{"formula": "(10-10)-oriented hexagonal WPN surface", "sg": "P6_3mc", "xc": "r2SCAN", "work function [eV]": 4.56}
{"formula": "rhombohedral TlPrTe2", "sg": "R-3m", "xc": "r2SCAN+rVV10", "remark": "4f moments left out", "net magnetic moment [μB/atom]": 0.00}
{"formula": "Ni6ZnGa3", "sg": "P21/m", "xc": "r2SCAN", "volume [Å³/atom]": 11.5}
{"formula": "tetragonal ordered In0.5Al0.5SiSe2S", "sg": "I4/mcm", "xc": "diffusion Monte Carlo on cohesion (with LDA's fixed nodes)", "cohesive energy by diffusion Monte Carlo [eV per atom]": 3.88}
{"formula": "(01-1)-oriented triclinic ordered LiMg0.75Zn2.25InS5 surface", "sg": "P1", "xc": "r2SCAN+rVV10", "remark": "may be polar", "surface energy [J/m2]": 0.80}
{"formula": "triclinic Ba2B2O5", "sg": "P-1", "xc": "r2SCAN", "calculated least direct gap [eV]": 4.71}
{"formula": "(011)-oriented orthorhombic CrV2O5 surface", "sg": "Cmcm", "xc": "r2SCAN", "surface energy [J/m2]": 1.11}
{"formula": "Ag8BeAl7O16", "sg": "R-3m", "xc": "r2SCAN", "bulk modulus [GPa]": 174}
{"formula": "monoclinic GeAsS3F", "sg": "C2/m", "xc": "r2SCAN+rVV10", "net magnetic moment [μB/atom]": 0.00}
{"formula": "monoclinic Ca7Mn16BeAs16", "sg": "Pm", "xc": "r2SCAN", "volume [Å³/atom]": 21.4}
{"formula": "cubic ThMgCu4", "sg": "F-43m", "xc": "r2SCAN", "formation energy [eV/atom]": -0.14}
{"formula": "(010)-oriented orthorhombic Ca2NiCu2 surface", "sg": "Cmcm", "xc": "RPBE", "remark": "on (010), next to Ca and Ni", "barrier to splitting gaseous N2 in RPBE [eV]": 0.97, "barrier to splitting adsorbed N2 in RPBE [eV]": 1.27, "transition-state energy for splitting N2 in RPBE [eV]": 0.97, "energy of N2's fragments side by side in RPBE [eV]": 0.09}
{"formula": "Mg2VB5", "sg": "Cmcm", "case": "(130) surface", "xc": "RPBE", "adsorption energy of OH by RPBE [eV]": -1.78, "adsorption energy of Cl by RPBE [eV]": -2.16, "adsorption energy of Cl less that of OH by RPBE [eV]": -0.38}
{"formula": "hexagonal Cd3Al7B12", "sg": "P-6m2", "xc": "r2SCAN", "energy above competing phases [meV/atom]": 47}
{"formula": "Al5As3SeS2", "sg": "Pmc21", "case": "Ge on As's site", "xc": "r2SCAN+rVV10, against HSE06's band edges", "defect's donor level, below the conduction-band bottom [eV]": 2.30, "defect's acceptor level, above the valence-band top [eV]": 0.84, "defect's deepest level, from the nearer band edge [eV]": 0.84, "peak energy of the acceptor's emission [eV]": 1.90, "defect's classical barrier to capture [eV]": 2.39}
{"formula": "monoclinic GeSb7", "sg": "Pm", "xc": "r2SCAN", "density [g/cm³]": 6.26, "energy above competing phases [meV/atom]": 54, "cohesive energy [eV/atom]": 2.66, "states at Fermi level [per eV per atom]": 0.25}
{"formula": "triclinic RaMo6O12", "sg": "P1", "xc": "HSE06", "largest atomic moment [μB]": 0.69, "magnetisation [T]": 0.00}
{"formula": "(110)-oriented cubic ZrMnZn4 surface", "sg": "F-43m", "xc": "r2SCAN", "work function [eV]": 4.39}
{"formula": "Ba2CuInO3Te", "sg": "P4/nmm", "xc": "HSE06", "calculated least direct gap [eV]": 0.84, "calculated band gap with spin-orbit coupling [eV]": 0.61}
{"formula": "LaPaO4", "sg": "I41/amd", "case": "(111) surface", "xc": "r2SCAN", "surface energy [J/m2]": 0.90}
{"formula": "KMn3Sb4", "sg": "P-3m1", "xc": "r2SCAN", "formation energy [eV/atom]": -0.28}
{"formula": "triclinic K8Sr8BiV7O32", "sg": "P1", "xc": "r2SCAN", "shear modulus [GPa]": 32, "Young's modulus [GPa]": 81}
{"formula": "hexagonal Sr3SnO", "sg": "P6_3/mmc", "xc": "r2SCAN+rVV10", "density [g/cm³]": 4.85, "energy above competing phases [meV/atom]": 15, "cohesive energy [eV/atom]": 4.14, "experiment": "Sr3SnO (perovskite type, Pm-3m): density = 4.78 g/cm³"}
{"formula": "cubic Ta3Co4Be7Si", "sg": "Fm-3m", "xc": "r2SCAN", "density [g/cm³]": 8.99, "energy above competing phases [meV/atom]": 19, "cohesive energy [eV/atom]": 5.27, "states at Fermi level [per eV per atom]": 0.42}